{"compound": "SrZnSb2", "space_group": "I4/mmm", "system": "(100) surface, 4.4 Å film", "method": "HSE", "calculated band gap [eV]": 0.84}
{"compound": "La4 O12 Zr3", "space_group": "R-3, rhombohedral", "system": "point defect N_{O} (4-fold site), sublattice concentration 1/24", "method": "GGA-PBEsol", "substitution energy [eV]": 5.54}
{"compound": "(110)-oriented Ag3 Rh1 Zn4 surface", "space_group": "P4/mmm, tetragonal", "system": "10.8 Å thick layer", "method": "DFT-LDA", "remark": "doubtful: it includes the strain energy of another functional's geometry", "surface energy [J/m²]": 1.73}
{"compound": "Ga1 In1 N3 Sc1", "space_group": "C2, monoclinic", "system": "point defect In_{Ga}^{0} (site 2 of 2), relative to the pure elements, supercell of 36 atoms", "method": "OFR2", "remark": "doubtful: it includes the strain energy of another functional's geometry", "formation energy [eV]": 0.50}
{"compound": "Ag1 Ga1 S1 Te1", "space_group": "I2_12_12_1, orthorhombic", "system": "point defect Se_{Te}, sublattice concentration 1/8", "method": "GGA-PBEsol", "substitution energy [eV]": -0.47}
{"compound": "Al1 Ga3 P2 Sb2", "space_group": "R3m, rhombohedral", "system": "point defect Cd_{Ga} (site 1 of 3), sublattice concentration 1/12", "method": "GGA-PBEsol", "density of states within about 0.4 eV of the Fermi level [states/eV per atom]": 0.117}
{"compound": "RhCo", "space_group": "P4/mmm", "system": "(110) surface, 9.2 Å film", "method": "HISS", "remark": "doubtful: it includes the strain energy of another functional's geometry", "surface energy [J/m²]": 1.47}
{"compound": "Hf1 S2 Se6 Sn3", "space_group": "P2/m, monoclinic", "system": "point defect P_{S}, sublattice concentration 1/4", "method": "HSE06+D3(BJ)", "calculated widest gap near the Fermi level [eV]": 0.220, "calculated gap between filled and empty levels [eV]": 0.220, "net spin moment of the cell [μB]": 1, "largest spin moment on one atom [μB]": 0.468}
{"compound": "NiAs-type MoN", "space_group": "P63/mmc", "method": "HSE12", "calculated band gap [eV]": 0.00, "expt.": "MoN (hexagonal, ordered, P63mc): band gap 0 eV (a metal, no gap)"}
{"compound": "Ga1 La3", "space_group": "P6_3/mmc, hexagonal", "system": "point defect Al_{Ga}, sublattice concentration 1/6", "method": "MS1", "density of states within about 0.4 eV of the Fermi level [states/eV per atom]": 1.003}
{"compound": "Ag2 Bi1 Cl6 Li1", "space_group": "R3, rhombohedral", "system": "point defect Li_{Ag}^{0} (site 1 of 2), 30-site supercell", "method": "HSE", "calculated widest gap near the Fermi level [eV]": 4.215, "calculated gap between filled and empty levels [eV]": 4.215}
{"compound": "Sr4 Zn1", "space_group": "Pm-3m, cubic", "system": "point defect V_{Zn}^{0}, 35-site supercell", "method": "DFT-LDA", "density of states within about 0.4 eV of the Fermi level [states/eV per atom]": 1.073}
{"compound": "CaSnN2", "space_group": "R-3m", "method": "PET-OMAD-S (machine-learned potential)", "volume [Å³ per atom]": 12.9}
{"compound": "Rb5H3Cl2", "space_group": "C2/m", "system": "(010) surface, 8.7 Å film", "method": "HSE", "remark": "doubtful: the cells may differ in a second way, such as a distortion that only some of them made, so their differences needn't come from the stated change", "ionization energy [eV]": 4.24}
{"compound": "S5 Se1 Te2 Zr4", "space_group": "Pm, monoclinic", "method": "r2SCAN+SOC", "remark": "doubtful: it includes the strain energy of another functional's geometry", "formation energy [eV per atom]": -1.59}
{"compound": "NiAs-type ScTe", "space_group": "P63/mmc", "system": "Ti substituting for Sc, 1 in 18", "method": "BEEF-vdW", "density of states within about 0.4 eV of the Fermi level [states/eV per atom]": 0.861, "spin polarisation near the Fermi level [%]": 3.36, "net spin moment of the cell [μB]": 1.916, "largest spin moment on one atom [μB]": 1.387}
{"compound": "(11-20)-oriented Au1 La1 O1 surface", "space_group": "R-3m, rhombohedral", "system": "6.1 Å thick layer", "method": "GGA-PBEsol", "surface energy [J/m²]": 0.74}
{"compound": "Cr1 V8 W3", "space_group": "C2/m, monoclinic", "method": "r²SCAN", "longitudinal speed of sound in a polycrystal [km/s]": 5.554, "transverse speed of sound in a polycrystal [km/s]": 2.494, "elastic Debye temperature [K]": 349.4}
{"compound": "(001)-oriented ordered Mg0.5Zn0.5S surface", "space_group": "Pnma, orthorhombic", "system": "20.6 Å thick layer", "method": "HSE", "mean distance to the nearest neighbour [Å]": 2.351, "distance between the film's outermost nuclei [Å]": 18.95, "shortest distance between two atoms [Å]": 2.301}
{"compound": "(010)-oriented In1 O4 Ru1 surface", "space_group": "P2/c, monoclinic", "system": "11.4 Å thick layer", "method": "GGA-PBEsol", "remark": "not the ground state", "spin polarisation near the Fermi level [%]": 19.22}
{"compound": "TaFe4Al3", "space_group": "P4/mmm", "method": "r²SCAN", "lattice constant a [Å]": 3.018, "lattice constant c [Å]": 11.12, "density [g/cm³]": 7.954, "mean distance to the nearest neighbour [Å]": 2.534, "shortest distance between two atoms [Å]": 2.494}
{"compound": "Ca2 Cu1 Fe1 O3 Se1", "space_group": "P4/nmm, tetragonal", "method": "GGA-PBEsol", "transverse speed of sound in a polycrystal [km/s]": 3.040, "elastic Debye temperature [K]": 422.6}
{"compound": "Cu1 Pt5", "space_group": "C2/m, monoclinic", "method": "vdW-DF3-opt1", "calculated band gap [eV]": 0.00}
{"compound": "Ga2 Mg1 Te4", "space_group": "C2, monoclinic", "method": "B3PW91", "calculated band gap [eV]": 2.64}